Simulation summary

Formula, Space group, Method, ΔE (RPA) for Se(s) loss [eV per Se atom]
chalcopyrite silver selenogallate, -, the RPA on a reaction (on r2SCAN's orbitals), 0.80
orthorhombic SrGa₂Se₄ (strontium selenogallate), Cccm, the RPA on a reaction (on r2SCAN's orbitals), 1.16
orthorhombic CuGaSeS, I2₁2₁2₁, the RPA on a reaction (on r2SCAN's orbitals), 1.07